Q: What does r2SCAN+rVV10 give for I41/amd Mg2NF(101) on P4/nmm LaOF(101), fit 4?
A: The work of separation is 0.740 J/m², the shortest distance across the interface is 2.01 angstrom and the interface dipole Δ is 0.219 eV.